When LiNi3Cu3Sn (space group Amm2) is calculated with r2SCAN+rVV10, the electronic density of states near the Fermi level (within about 0.2 eV) is 0.481 states/eV per atom.
When Ga3AsP2O12 (space group C2) (-1.6% biaxial strain in the (001) plane) is calculated with HSE06@PBE, the calculated E_gap is 5.8 eV.